{"formula": "Mo(110) (clean surface)", "case": "reaction [C5H7O2]* + Mo(C6H6)2 → [C5H7O2]Mo(C6H6)* + C6H6 at a full inhibitor layer of acetylacetone (enol) (bound by Hacac → C5H7O2* + ½ H2; 3.3 per nm²), less one molecule per cell,, 1.54 nm² cell, gas at 10 Pa", "xc": "transition-state theory on rev-vdW-DF2//r2SCAN+rVV10", "remark": "not checked against measurements; from a constrained structure, not a true saddle; the constraint may raise the top; with estimated vibrations", "base-10 logarithm of the unimolecular rate constant from the adsorbed state in s⁻¹ at 250 °C": -11.7}
{"formula": "an extra Sb atom in amorphous SiO2", "case": "charge -1, mean over cells' lowest sites", "xc": "r2SCAN meta-GGA", "remark": "a learned potential made the glass", "Bader charge of Sb [e]": 0.20, "total magnetic moment [μB]": 0}
{"formula": "ligand-exchange equilibrium [SbF(OH)5]⁻ + HF ⇌ [SbF2(OH)4]⁻ + H2O in water", "xc": "r2SCAN-D4/SMD//B3LYP-D4 with 12 explicit outer waters", "remark": "not checked against measurements, and ωB97M-V/SMD's mean absolute error on binding constants is 1.8 log units", "log K at 25 °C": 3.9}
{"formula": "Si(100)-(2×1), with one Cl on each dimer atom", "case": "etch step (*Si)2(*SiCl)Si• + Br2(g) → (*Si)2(*SiCl)SiBr + Br(g) (the dangling bond taking Br from Br2), 1.18 nm² cell", "xc": "RPBE//r2SCAN+rVV10", "remark": "not checked against measurements; without the halogen atom's spin-orbit coupling", "ΔE_r from isolated reactants to desorbed products [eV]": -0.93, "reaction energy before product desorption, relative to the separated reactants [eV]": -1.04}
{"formula": "cleavage of the Al–O bond by aqueous F⁻ in the AlF2(H2O)-OAl(OH)2(H2O) cluster model of Al2O3", "case": "3 further explicit waters, etchant at 1 mol/L, a path on which the metal first binds the new group", "xc": "ωB97M-V/SMD//B3LYP-D4", "remark": "this method missed its lab check; the change with temperature is unreliable; the metal has fewer neighbors than in many solids, so may react far more easily than its film; the metal may hold too few waters; ωB97M-V's barriers on metals are below measured ones; forms with a further bridge, which can be much lower, were left out", "overall free-energy barrier ΔG‡ (80 °C, largest climb from the reactants or any earlier minimum) [kJ/mol]": 39.7, "log10(k_Eyring/s⁻¹) per bond at 80 °C with 1 mol/L etchant": 7.0}
{"formula": "ligand dissociation step on Rh(111) (BHOC(CF3)(CHC(CF3)(O))* → hfac* + BH*)", "case": "hfac: hexafluoroacetylacetonate", "xc": "harmonic transition-state theory on rev-vdW-DF2", "remark": "this method missed its lab check on barriers", "log10 of the forward rate coefficient in s⁻¹ at 200 °C": -0.9, "log10 of the forward rate coefficient in s⁻¹ at 300 °C": 1.6, "log10 of the forward rate coefficient in s⁻¹ at 400 °C": 3.4, "log10 of the backward rate constant in site⁻¹ s⁻¹ at 300 °C and unit coverages": 7.2}
{"formula": "free pair of neutral beryllium and sulfur atoms", "case": "lowest electronic state found, spin-unrestricted", "xc": "scalar-relativistic LDA", "remark": "unlike r2SCAN's", "net number of unpaired electrons at 0.07 Å": 0.00}
{"formula": "a-InGaZnO4 with 6.9 OH/nm²", "case": "etch step *In + *OH + HCl(g) + H2O(g) → *In-Cl + H2O(g) + H2O(g) (HCl turning OH into H2O, with H2O as the proton's relay, with its Cl going to In), 1.16 nm² cell", "xc": "r2SCAN+rVV10", "remark": "not checked against measurements; one patch of a glass that a learned potential made; the surface is metastable, as it has a lower form", "ΔE_co-ads of the two molecules prior to reaction (negative means binding) [eV]": -1.03, "ΔE_r from isolated reactants to desorbed products [eV]": -1.05, "reaction energy before product desorption, relative to the separated reactants [eV]": -2.17, "energy to desorb both gaseous products [eV]": 1.12}